When MgMo$_2$O$_4$ in Fd$\bar{3}$m is calculated with PBEsol (remark: without LO-TO splitting), the highest-frequency Γ mode without LO–TO splitting is 749 1/cm. We ran PET-OMAD-S (machine-learned potential) on In$_3$AlNSb$_3$ in Amm2 (+4.5% shear strain between [010] and [001]) (remark: without LO-TO splitting) and found that its highest-frequency Γ mode without LO–TO splitting is 448 1/cm.